Simulation summary

1. CsIrTeO6 in No. 74: r²SCAN shifted to the HSE06 gap RI at 589 nm (along a) 3.60, refractive index along the b axis at 589 nm 2.20, nc(589 nm) 2.27
2. ZnFeP2O7 in No. 2: r²SCAN+U shifted to the HSE06 gap principal refractive index at 589 nm (axis nearly normal to the ab plane) 1.70, n (λ = 589 nm, E at 22° to b) 1.72, principal refractive index at 589 nm (11° from a) 1.74
3. Cu3In2GaSe6 in No. 5: r²SCAN shifted to the HSE06 gap refractive index along the b axis at 589 nm 3.15, principal refractive index at 589 nm (12° from a) 3.20, refractive index at 589 nm at 30° to the c axis 3.21
4. FePdBr4 in I-4: r²SCAN+U+rVV10 shifted to the HSE06 gap refractive index for 589 nm light polarised normal to the c axis 2.65, nc(589 nm) 2.03
5. CsLuZnSe3 in No. 63: r²SCAN+rVV10 shifted to the HSE06 gap RI at 589 nm (along a) 2.46, refractive index along the b axis at 589 nm 2.33, nc(589 nm) 2.47
6. Gd2Mo3O12 in C2/c: r²SCAN shifted to the HSE06 gap refractive index along the b axis at 589 nm 2.12, principal refractive index at 589 nm (45° from a) 2.19, refractive index at 589 nm at 26° to the c axis 2.23 [measured: Gd2Mo3O12 (orthorhombic, class mm2, Pba2): refractive index 1.848 (single crystal, at 633 nm, in the basal plane, 300 K)]
7. CsLiHfS3 in No. 63: r²SCAN shifted to the HSE06 gap RI at 589 nm (along a) 2.64, refractive index along the b axis at 589 nm 2.30, nc(589 nm) 2.55
8. Na2BaMnCl8 in No. 10: r²SCAN+U+rVV10 shifted to the HSE06 gap principal refractive index at 589 nm (axis nearly normal to the ab plane) 2.28, refractive index along the b axis at 589 nm 2.39, principal refractive index at 589 nm (5° from a) 2.48